Compound & Symmetry & Theory & Remark & Formation energy per atom [eV/atom] \\
\hline
Ir$_{3}$Mn$_{3}$Zr$_{3}$SiGe$_{2}$ & Imm2, No. 44 & HSE06 & - & -0.32 \\
PbGeSi$_{14}$C$_{4}$ & P1, No. 1 & HSE06 & doubtful: it includes the strain energy of another functional's geometry & 0.31 \\
Zr2HfTaC2N2 & C2/m & PET-MAD-S 1.6 (machine-learned potential) & - & -1.43 \\
Al$_{2}$Zn$_{2}$Mg$_{7}$ & C2/m, No. 12 & PBEsol & - & -0.01 \\
NbTiSe$_{4}$ & C2/m, No. 12 & HSE06 & doubtful: it includes the strain energy of another functional's geometry & -0.83 \\
Zn$_{2}$Pd$_{5}$Si & Pbam, No. 55 & PET-OMAD-S (machine-learned potential) & - & -0.63 \\
Pd$_{2}$P & Cmc2$_{1}$, No. 36 & PBEsol & - & -0.49 \\
Ni$_{2}$TaTe$_{2}$ & Pnma, No. 62 & r2SCAN+D3(BJ) & - & -0.38 \\
PtBa$_{2}$Si & R3m, No. 160 & HSE06 & doubtful: it includes the strain energy of another functional's geometry & -0.75 \\
BiCdRbCl$_{6}$ & P312, No. 149 & r2SCAN & - & -1.48 \\
Al$_{4}$Cu$_{3}$Co$_{5}$Mn$_{4}$ & P$\bar{4}$3m, No. 215 & PBEsol & - & -0.22 \\
Cu$_{2}$YAs$_{2}$ & P$\bar{3}$m1, No. 164 & PET-OMat-S (machine-learned potential) & - & -0.60 \\